First-principles data

crystal; case; theory; remark; initial-state O 1s binding-energy shift (relative to its element's mean in the defect-free film) [eV]; initial-state O 1s binding-energy shift (relative to the same atom without the defect) [eV]
a-InGaZnO (In:Ga:Zn = 3:2:1); "O atom (bonded to 1 In, 2 Ga and 1 Zn; 3.51 Å from the defect) at interstitial H (charge -1; as H on metal; nearest metals In at 1.8 Å, Ga at 2.5 Å, Zn at 2.7 Å, In at 3.0 Å and Ga at 3.1 Å)"; r2SCAN meta-GGA; "not checked against measurements; a learned potential made the glass; usually not the lowest form at this charge; without the cell's charged background, about 0.2 eV higher per unit of positive charge; with the core hole its sign may differ"; 0.53; -0.39
amorphous In-Zn oxide (In:Zn = 2:1); "O atom (bonded to 3 In and 1 Zn; 3.55 Å from the defect) at interstitial H (charge -1; as H on metal; nearest metals In at 1.9 Å, In at 2.0 Å, Zn at 2.9 Å, In at 3.1 Å and In at 3.1 Å)"; r2SCAN meta-GGA; "not checked against measurements; a learned potential made the glass; usually not the lowest form at this charge; without the cell's charged background, about 0.2 eV higher per unit of positive charge; with the core hole its sign may differ"; -0.04; 0.02
amorphous In-Ga-Zn oxide (In:Ga:Zn = 1:3:6); "O atom (bonded to 1 In, 1 Ga and 1 Zn; 3.58 Å from the defect) at an O vacancy holding one H (charge -1; as H on metal; the missing O was bonded to 1 In, 1 Ga and 2 Zn; nearest metals Zn at 1.6 Å, Zn at 1.8 Å, Ga at 2.2 Å, In at 2.3 Å and Zn at 2.6 Å)"; r2SCAN meta-GGA; "not checked against measurements; a learned potential made the glass; it may ionize in a larger cell; metals trap two of the electrons, and in HSE06 such forms are almost never as stable as charge +1; without the cell's charged background, about 0.2 eV higher per unit of positive charge; with the core hole its sign may differ"; -0.40; -0.26
non-crystalline Ga-Zn oxide of metal composition Ga:Zn = 2:1; "O atom (bonded to 3 Ga and 1 Zn; to 2 Ga and 2 Zn without the defect; 2.16 Å from the defect) at an O vacancy (charge +2; the missing O was bonded to 2 Ga and 1 Zn; nearest metals Ga at 2.1 Å, Zn at 2.1 Å, Ga at 2.5 Å, Zn at 2.8 Å and Ga at 3.1 Å)"; r2SCAN meta-GGA; "not checked against measurements; a learned potential made the glass; includes a lasting rearrangement of the glass; without the cell's charged background, about 0.2 eV higher per unit of positive charge; with the core hole its sign may differ"; 0.73; 0.76
a-InGaZnO (In:Ga:Zn = 1:3:2); "O atom (bonded to 1 In and 3 Zn; 2.81 Å from the defect) at an O vacancy with one H 2.6 Å away (charge -1; as H on metal; the missing O was bonded to 1 Ga and 3 Zn; the metals nearest to the vacant site are Ga at 1.5 Å, Zn at 1.7 Å, Zn at 1.8 Å, Zn at 3.0 Å and Ga at 3.3 Å)"; r2SCAN meta-GGA; "not checked against measurements; a learned potential made the glass; metals trap two of the electrons, and in HSE06 such forms are almost never as stable as charge +1; without the cell's charged background, about 0.2 eV higher per unit of positive charge; with the core hole its sign may differ"; -0.20; -0.07
amorphous Ga₂O₃; "O atom (bonded to 3 Ga; 3.19 Å from the defect) at interstitial H (charge +1; as a hydroxyl; nearest metals Ga at 2.4 Å, Ga at 2.4 Å, Ga at 2.5 Å, Ga at 2.5 Å and Ga at 2.6 Å)"; r2SCAN meta-GGA; "not checked against measurements; a learned potential made the glass; without the cell's charged background, about 0.2 eV higher per unit of positive charge; with the core hole its sign may differ"; -0.41; 0.41
amorphous In-Ga oxide (In:Ga = 1:5); "O atom (bonded to 3 Ga; 3.80 Å from the defect) at an O vacancy with two H 3.9 and 4.1 Å away (charge 0; as two H on metals; the missing O was bonded to 3 Ga; the metals nearest to the vacant site are Ga at 2.1 Å, Ga at 2.1 Å, Ga at 2.8 Å, Ga at 2.9 Å and Ga at 2.9 Å)"; r2SCAN meta-GGA; "not checked against measurements; a learned potential made the glass; includes a lasting rearrangement of the glass; with the core hole its sign may differ"; 0.24; -0.38
non-crystalline In-Ga oxide of metal composition In:Ga = 2:1; "O atom (bonded to 2 In and 1 Ga; 2.90 Å from the defect) at interstitial H (charge +1; as a hydroxyl; nearest metals Ga at 2.3 Å, In at 2.4 Å, Ga at 2.6 Å, In at 3.0 Å and In at 3.4 Å)"; r2SCAN meta-GGA; "not checked against measurements; a learned potential made the glass; without the cell's charged background, about 0.2 eV higher per unit of positive charge; with the core hole its sign may differ"; -0.15; 0.03
amorphous Ga-Zn oxide (Ga:Zn = 1:5); "O atom (bonded to 4 Zn; 2.77 Å from the defect) at an O vacancy holding two H (charge +2; as one H on metal and a hydroxyl; the missing O was bonded to 4 Zn; nearest metals Zn at 1.9 Å, Zn at 2.0 Å, Zn at 2.4 Å, Zn at 2.7 Å and Zn at 3.5 Å)"; r2SCAN meta-GGA; "not checked against measurements; a learned potential made the glass; without the cell's charged background, about 0.2 eV higher per unit of positive charge; with the core hole its sign may differ"; -0.10; 0.12
a-InGaZnO (In:Ga:Zn = 10:1:1); "O atom (bonded to 3 In and 1 Zn; 3.17 Å from the defect) at an O vacancy (charge +2; the missing O was bonded to 2 In and 2 Zn; nearest metals Zn at 2.2 Å, In at 2.3 Å, In at 2.5 Å, Zn at 2.5 Å and In at 3.4 Å)"; r2SCAN meta-GGA; "not checked against measurements; a learned potential made the glass; without the cell's charged background, about 0.2 eV higher per unit of positive charge; with the core hole its sign may differ"; 0.26; -0.19
non-crystalline Ga-Zn oxide of metal composition Ga:Zn = 5:1; "O atom (bonded to 3 Ga; 3.32 Å from the defect) at an O vacancy (charge 0; the missing O was bonded to 2 Ga and 1 Zn; nearest metals Zn at 1.6 Å, Ga at 1.7 Å, Ga at 1.7 Å, Ga at 3.2 Å and Ga at 3.7 Å)"; r2SCAN meta-GGA; "not checked against measurements; a learned potential made the glass; with the core hole its sign may differ"; 0.33; 0.04
non-crystalline Ga-Zn oxide of metal composition Ga:Zn = 1:2; "O atom (bonded to 1 Ga and 2 Zn; 2.82 Å from the defect) at an O vacancy holding one H (charge +1; as H on metal; the missing O was bonded to 1 Ga and 3 Zn; nearest metals Ga at 1.8 Å, Zn at 2.0 Å, Zn at 2.3 Å, Zn at 3.1 Å and Ga at 3.4 Å)"; r2SCAN meta-GGA; "not checked against measurements; a learned potential made the glass; includes a lasting rearrangement of the glass; without the cell's charged background, about 0.2 eV higher per unit of positive charge; with the core hole its sign may differ"; -0.09; 0.24
amorphous In-Ga-Zn oxide (In:Ga:Zn = 1:2:1); "O atom (bonded to 2 In and 2 Zn; 2.77 Å from the defect) at interstitial H (charge +1; as a hydroxyl; nearest metals Ga at 2.4 Å, Ga at 2.5 Å, In at 2.6 Å, Ga at 2.7 Å and In at 3.0 Å)"; r2SCAN meta-GGA; "not checked against measurements; a learned potential made the glass; without the cell's charged background, about 0.2 eV higher per unit of positive charge; with the core hole its sign may differ"; -0.49; -0.09
a-InGaZnO (In:Ga:Zn = 2:3:1); "O atom (bonded to 1 In and 2 Ga; 2.99 Å from the defect) at an O vacancy (charge 0; the missing O was bonded to 1 In and 2 Ga; nearest metals Ga at 1.5 Å, In at 1.9 Å, Ga at 2.4 Å, Ga at 3.3 Å and Ga at 3.7 Å)"; r2SCAN meta-GGA; "not checked against measurements; a learned potential made the glass; with the core hole its sign may differ"; -0.52; 0.04
non-crystalline In-Ga oxide of metal composition In:Ga = 1:2; "O atom (bonded to 3 In and 1 Ga; 2.56 Å from the defect) at an O vacancy (charge +2; the missing O was bonded to 1 In and 2 Ga; nearest metals Ga at 1.8 Å, In at 2.1 Å, Ga at 2.6 Å, Ga at 3.2 Å and In at 3.3 Å)"; r2SCAN meta-GGA; "not checked against measurements; a learned potential made the glass; includes a lasting rearrangement of the glass; without the cell's charged background, about 0.2 eV higher per unit of positive charge; with the core hole its sign may differ"; -0.11; 0.05
amorphous In-Ga-Zn oxide (In:Ga:Zn = 3:1:1); "O atom (bonded to 3 In; 2.68 Å from the defect) at an O vacancy holding one H (charge +1; as H on metal; the missing O was bonded to 4 In; nearest metals In at 2.1 Å, In at 2.3 Å, In at 2.3 Å, In at 2.5 Å and In at 3.1 Å)"; r2SCAN meta-GGA; "not checked against measurements; a learned potential made the glass; without the cell's charged background, about 0.2 eV higher per unit of positive charge; with the core hole its sign may differ"; 0.12; 0.31
amorphous InGaZnO₄ generated with a cooling rate of 3 K/ps; "O atom (bonded to 2 In, 1 Ga and 1 Zn; 2.91 Å from the defect) at an O vacancy with one H 2.2 Å away (charge -1; as H on metal; the missing O was bonded to 2 Ga and 1 Zn; the metals nearest to the vacant site are Ga at 1.6 Å, Ga at 1.6 Å, Zn at 2.1 Å, Ga at 3.2 Å and Zn at 3.4 Å)"; r2SCAN meta-GGA; "not checked against measurements; a learned potential made the glass; metals trap two of the electrons, and in HSE06 such forms are almost never as stable as charge +1; without the cell's charged background, about 0.2 eV higher per unit of positive charge; with the core hole its sign may differ"; 0.32; -0.16
a-InGaZnO (In:Ga:Zn = 4:2:3); "O atom (bonded to 2 In and 2 Ga; 2.76 Å from the defect) at an O vacancy with one H 2.8 Å away (charge -1; as H on metal; the missing O was bonded to 3 In; the metals nearest to the vacant site are In at 1.9 Å, In at 2.0 Å, In at 2.5 Å, In at 3.1 Å and In at 3.2 Å)"; r2SCAN meta-GGA; "not checked against measurements; a learned potential made the glass; metals trap two of the electrons, and in HSE06 such forms are almost never as stable as charge +1; without the cell's charged background, about 0.2 eV higher per unit of positive charge; with the core hole its sign may differ"; -0.36; -0.27
amorphous In-Zn oxide (In:Zn = 1:5); "O atom (bonded to 2 In and 2 Zn; 3.88 Å from the defect) at an O vacancy with one H 4.0 Å away (charge -1; as H on metal; the missing O was bonded to 4 Zn; the metals nearest to the vacant site are In at 1.9 Å, Zn at 2.0 Å, Zn at 2.0 Å, Zn at 2.0 Å and In at 3.2 Å)"; r2SCAN meta-GGA; "not checked against measurements; a learned potential made the glass; it may ionize in a larger cell; metals trap two of the electrons, and in HSE06 such forms are almost never as stable as charge +1; without the cell's charged background, about 0.2 eV higher per unit of positive charge; with the core hole its sign may differ"; 0.32; -0.21
amorphous In-Ga-Zn oxide (In:Ga:Zn = 2:1:1); "O atom (bonded to 2 In, 1 Ga and 1 Zn; 2.80 Å from the defect) at an O vacancy with one H 2.2 Å away (charge -1; as H on metal; the missing O was bonded to 1 In and 2 Ga; the metals nearest to the vacant site are Ga at 1.0 Å, Ga at 1.8 Å, In at 2.7 Å, In at 3.0 Å and Zn at 3.4 Å)"; r2SCAN meta-GGA; "not checked against measurements; a learned potential made the glass; metals trap two of the electrons, and in HSE06 such forms are almost never as stable as charge +1; without the cell's charged background, about 0.2 eV higher per unit of positive charge; with the core hole its sign may differ"; -0.18; -0.01
non-crystalline In-Ga oxide of metal composition In:Ga = 3:1; "O atom (bonded to 2 In and 2 Ga; 2.90 Å from the defect) at an O vacancy (charge +2; the missing O was bonded to 4 In; nearest metals In at 2.5 Å, In at 2.6 Å, In at 2.7 Å, In at 2.8 Å and Ga at 2.9 Å)"; r2SCAN meta-GGA; "not checked against measurements; a learned potential made the glass; without the cell's charged background, about 0.2 eV higher per unit of positive charge; with the core hole its sign may differ"; 0.23; 0.22
amorphous In-Zn oxide (In:Zn = 1:1); "O atom (bonded to 1 In and 3 Zn; 3.69 Å from the defect) at interstitial H (charge -1; as a hydroxyl; nearest metals In at 2.6 Å, Zn at 2.6 Å, In at 2.6 Å, In at 2.9 Å and Zn at 2.9 Å)"; r2SCAN meta-GGA; "not checked against measurements; a learned potential made the glass; metals trap two of the electrons, and in HSE06 such forms are almost never as stable as charge +1; includes a lasting rearrangement of the glass; without the cell's charged background, about 0.2 eV higher per unit of positive charge; with the core hole its sign may differ"; 0.28; -0.05
a-InGaZnO (In:Ga:Zn = 2:1:3); "O atom (bonded to 1 In and 2 Zn; 3.63 Å from the defect) at an O vacancy holding one H (charge +1; as H on metal; the missing O was bonded to 4 In; nearest metals In at 2.1 Å, In at 2.2 Å, In at 2.4 Å, In at 2.7 Å and Zn at 3.0 Å)"; r2SCAN meta-GGA; "not checked against measurements; a learned potential made the glass; without the cell's charged background, about 0.2 eV higher per unit of positive charge; with the core hole its sign may differ"; 0.17; 0.25
a-InGaZnO (In:Ga:Zn = 1:4:1); "O atom (bonded to 3 Ga; 2.89 Å from the defect) at an O vacancy (charge +2; the missing O was bonded to 2 Ga and 1 Zn; nearest metals Ga at 2.2 Å, Zn at 2.5 Å, Ga at 2.9 Å, Ga at 3.0 Å and Ga at 3.2 Å)"; r2SCAN meta-GGA; "not checked against measurements; a learned potential made the glass; includes a lasting rearrangement of the glass; without the cell's charged background, about 0.2 eV higher per unit of positive charge; with the core hole its sign may differ"; 0.63; -0.04